Crystal & Case & Theory & Remark & Result \\
\hline
step Al(N(CH3)2)F2* → AlF2* + N(CH3)2* on the Al/Ru-terminated RuAl(110) surface & - & harmonic transition-state theory on r²SCAN+rVV10//rev-vdW-DF2 & the same calculation in rev-vdW-DF2 missed its lab check on barriers; the slab's lower magnetic state isn't used & log10 k_fwd (s⁻¹) at 200 °C 7.9; log10 k_fwd (s⁻¹) at 300 °C 8.6; log10 k_fwd (s⁻¹) at 400 °C 9.2; 300 °C reverse rate constant per site at unit coverages, log10(k/s⁻¹) 12.4; base-10 logarithm of the reactive sticking coefficient at 300 °C 0.0 \\
reaction Zr(cyclo[C(CH2)CHCHCHCH])* → Zr* + cyclo[C(CH2)CHCHCHCH]* on Al-terminated D023-ZrAl3(110) & - & harmonic transition-state theory on r²SCAN+rVV10//rev-vdW-DF2 & the same calculation in rev-vdW-DF2 missed its lab check on barriers; a much lower path may exist & log10 k_fwd (s⁻¹) at 200 °C -16.2; log10 k_fwd (s⁻¹) at 300 °C -11.2; log10 k_fwd (s⁻¹) at 400 °C -7.6; 300 °C reverse rate constant per site at unit coverages, log10(k/s⁻¹) 6.4 \\
reaction Ni(dmap)2* → Ni(CH3N(CH3)CH2C(CH3)O)(dmap)* + H* on Ni/Si-terminated NiSi(111) precovered with 3.9 I per nm² & 1.54 nm² cell, dmap: 1-dimethylamino-2-propoxide & harmonic transition-state theory on RPBE//rev-vdW-DF2 & the saddle has no imaginary mode on a rigid slab; may be too fast, as any rise to the separated fragments isn't counted & log10 k_fwd (s⁻¹) at 200 °C -8.7; log10 k_fwd (s⁻¹) at 300 °C -4.8; log10 k_fwd (s⁻¹) at 400 °C -2.0 \\
the reaction Ru(C2H5)(Cp)* → Ru(C2H5)* + (Cp)* on Ru(10-15) & - & harmonic transition-state theory on r²SCAN+rVV10//rev-vdW-DF2 & the same calculation in rev-vdW-DF2 missed its lab check on barriers; an adsorbate's ring lies on the surface, and has nearly left its metal & log10 k_fwd (s⁻¹) at 200 °C 11.2; log10 k_fwd (s⁻¹) at 300 °C 11.5; log10 k_fwd (s⁻¹) at 400 °C 11.8 \\
the reaction CHCHC* → CHC* + CH* on Ir(211) precovered with 5.5 O per nm² & 1.09 nm² cell & harmonic transition-state theory on rev-vdW-DF2 & this method missed its lab check on clean surfaces' barriers & log10 k_fwd (s⁻¹) at 200 °C -1.6; log10 k_fwd (s⁻¹) at 300 °C 1.0; log10 k_fwd (s⁻¹) at 400 °C 2.8; 300 °C reverse rate constant per site at unit coverages, log10(k/s⁻¹) -2.5 \\
the reaction Si3H8* → SiH3SiH2SiH2* + H* on Si-terminated CoSi2(111) precovered with 4.0 (Cp) per nm² & 1.49 nm² cell & harmonic transition-state theory on RPBE//rev-vdW-DF2 & the layer has a lower arrangement that the search missed; the reactant is unbound in this method, so this means little & log10 k_fwd (s⁻¹) at 200 °C -8.5; log10 k_fwd (s⁻¹) at 300 °C -5.0; log10 k_fwd (s⁻¹) at 400 °C -2.4 \\
the reaction NbF5* + Si* → NbF4* + SiF* on Si-terminated NbSi2(10-12) precovered with 13.7 Si per nm² & 1.53 nm² cell & harmonic transition-state theory on RPBE//rev-vdW-DF2 & a ligand has nearly left the adsorbed molecule; the surface itself rearranges; the layer has a lower arrangement that the search missed; may be too fast, as any rise to the separated fragments isn't counted & log10 k_fwd (s⁻¹ per site, unit coverages) at 200 °C 6.5; log10 k_fwd (s⁻¹ per site, unit coverages) at 300 °C 7.7; log10 k_fwd (s⁻¹ per site, unit coverages) at 400 °C 8.5 \\
reaction MoH2(EtCp)2* → MoH(EtCp)2* + H* on Mo(110) precovered with 1.7 (EtCp) per nm² & slab cell with a surface area of 1.75 nm² & harmonic transition-state theory on optB88-vdW//rev-vdW-DF2 & the same calculation in rev-vdW-DF2 missed its lab check on clean surfaces' barriers; an adsorbate's ring lies on the surface, and has nearly left its metal; may be too fast, as any rise to the separated fragments isn't counted & log10 k_fwd (s⁻¹) at 200 °C 11.2; log10 k_fwd (s⁻¹) at 300 °C 11.6; log10 k_fwd (s⁻¹) at 400 °C 11.8 \\
*AlH(CH3)2 + *NiCl2 → *AlH(CH3)2Cl + *NiCl on Al-terminated NiAl(100) & - & harmonic transition-state theory on RPBE//rev-vdW-DF2 & - & log10 k_fwd (s⁻¹ per site, unit coverages) at 200 °C 7.6; log10 k_fwd (s⁻¹ per site, unit coverages) at 300 °C 8.5; log10 k_fwd (s⁻¹ per site, unit coverages) at 400 °C 9.0 \\
CHCCHCHCC* + O* → CCCHCHCC* + OH* on Rh(100) & - & harmonic transition-state theory on RPBE//rev-vdW-DF2 & - & log10 k_fwd (s⁻¹ per site, unit coverages) at 200 °C 0.0; log10 k_fwd (s⁻¹ per site, unit coverages) at 300 °C 2.3; log10 k_fwd (s⁻¹ per site, unit coverages) at 400 °C 3.8; 300 °C reverse rate constant per site at unit coverages, log10(k/s⁻¹) 2.3 \\
reaction Al(CH3CH(CH2)CH3)* → Al* + CH3CH(CH2)CH3* on Al/Cu-terminated θ-CuAl2(101) & - & harmonic transition-state theory on r²SCAN+rVV10//rev-vdW-DF2 & the same calculation in rev-vdW-DF2 missed its lab check on barriers & log10 k_fwd (s⁻¹) at 200 °C 4.1; log10 k_fwd (s⁻¹) at 300 °C 5.5; log10 k_fwd (s⁻¹) at 400 °C 6.6; 300 °C reverse rate constant per site at unit coverages, log10(k/s⁻¹) 5.5 \\
surface reaction CH2CCHCCH2* → CH2CCHCCH* + H* over η2-CuAl(001) (Al/Cu termination, b < c < a setting) & - & harmonic transition-state theory on optB88-vdW//rev-vdW-DF2 & the same calculation in rev-vdW-DF2 missed its lab check on barriers & log10 k_fwd (s⁻¹) at 200 °C 0.0; log10 k_fwd (s⁻¹) at 300 °C 2.3; log10 k_fwd (s⁻¹) at 400 °C 4.0; 300 °C reverse rate constant per site at unit coverages, log10(k/s⁻¹) 5.1 \\